First-principles data

According to rev-vdW-DF2, a $\mathrm{I_{Te}}$ center in trigonal NbWS$_{3}$Te (P3m1, #156) (+0.8% biaxial strain in the (0001) plane (indexed on the ordered cell), 1 in 4) has a substitution energy E$_{sub}$ of 0.1 eV.

At the MACE-MPA-0 (machine-learned potential) level, a $\mathrm{In_{W}}$ center in trigonal WMoS$_{2}$Te$_{2}$ (P3m1, #156) (1-in-4 replacement) (remark: doubtful: it includes the strain energy of another functional's geometry) shows a substitution energy E$_{sub}$ of 2.4 eV.

At the r²SCAN+SOC level, a $\mathrm{C_{B}}$ center in CrB-type niobium monoboride (1-in-14 replacement) (remark: doubtful: it includes the strain energy of another functional's geometry) shows a substitution energy E$_{sub}$ of 1.6 eV.

According to SevenNet-0 (machine-learned potential), a $\mathrm{N_{O}}$ center (site 3 of 8) in monoclinic SnSiO$_{4}$ (P2$_{1}$, #4) (1-in-16 replacement) (remark: doubtful) has a substitution energy E$_{sub}$ of 5.4 eV.

At the vdW-DF-C09 level, a $\mathrm{Br_{S}}$ center in rhombohedral MgCdSSe (R3m, #160) (1-in-7 replacement) (remark: doubtful: it includes the strain energy of another functional's geometry) shows a substitution energy E$_{sub}$ of 1.0 eV.

According to LAK, a vanadium atom occupying a hafnium lattice site in hexagonal hafnium diboride (1-in-8 replacement) (remark: doubtful: it includes the strain energy of another functional's geometry) has a substitution energy E$_{sub}$ of 1.5 eV.

According to PBE+D3(BJ), a $\mathrm{Zn_{Cd}}$ center in rock-salt cadmium(II) sulfide (1-in-16 replacement) (remark: doubtful: it includes the strain energy of another functional's geometry) has a substitution energy E$_{sub}$ of 0.2 eV.

At the SevenNet-0 (machine-learned potential) level, a $\mathrm{N_{O}}$ center (site 4 of 4) in monoclinic Mg$_{4}$Zn$_{3}$O$_{7}$ (C2/m, #12) (1-in-21 replacement) shows a substitution energy E$_{sub}$ of 4.2 eV.

According to DFT-PBEsol, a $\mathrm{Ga_{Al}}$ center in zinc-blende aluminium phosphide (F-43m, #216) (1-in-16 replacement) has a substitution energy E$_{sub}$ of 0.4 eV.

According to PET-MAD-S 1.6+D3(BJ) (machine-learned potential), a $\mathrm{Sn_{Sb}}$ center in marcasite-type ruthenium diantimonide (Pnnm, #58) (1-in-16 replacement) has a substitution energy E$_{sub}$ of 0.4 eV.

According to DFT-PBE, a $\mathrm{C_{N}}$ center (site 4 of 4) in monoclinic HfTi$_{2}$N$_{3}$ (P2/m, #10) (1-in-12 replacement) has a substitution energy E$_{sub}$ of 1.3 eV.

At the PET-OMat-S (machine-learned potential) level, a $\mathrm{Cr_{W}}$ center in hexagonal MoWS$_{4}$ (P-6m2, #187) (+1.6% biaxial strain in the (0001) plane, 1/4 doping) (remark: doubtful: it includes the strain energy of another functional's geometry) shows a substitution energy E$_{sub}$ of 0.7 eV.